DFT results

With r²SCAN, we obtain for the O–O complex (OF–OF) in calcium fluoride (space group Fm-3m) (charge state 0) a mean Bader charge on 2 Ca atoms at 2.1 Å from the defect centre of 1.65 e, a mean Bader charge on 8 F atoms at 3.1 Å from the defect centre of -0.85 e, a mean Bader charge on 2 Ca atoms at 3.2 Å from the defect centre of 1.69 e, a mean Bader charge on 2 Ca atoms at 3.3 Å from the defect centre of 1.69 e and a mean Bader charge on 2 F atoms at 3.9 Å from the defect centre of -0.85 e.